Mg2TiGeO6 (space group R3), neutral Mg vacancy (site 2 of 2), 40-atom cell / DFT (PBEsol) / mean outward shift of the defect site's first shell of neighbours 0.134 Å / largest shift of a host atom 0.190 Å